Simulation summary

According to r²SCAN, substitutional B on the Al or Ga site at the AlAs/GaAs(001) heterointerface (sheet concentration of 0.78×10¹⁴ atoms/cm²) has an interfacial segregation energy relative to bulk GaAs of 0.00 eV, an interfacial segregation energy relative to bulk AlAs of -0.18 eV and a shift of the VBO and CBO (AlAs − GaAs) of 0.00 eV.

According to HSE06, C impurity on the As site at the Ag(110)/GaAs(110) interface (sheet concentration of 2.2×10¹⁴ atoms/cm²) (remark: a lone dopant may differ; an idealized interface; the same calculation in r2SCAN failed its lab check on Si and Ge) has an n-type Schottky barrier height of 1.05 eV and a φ_B,p of 0.30 eV.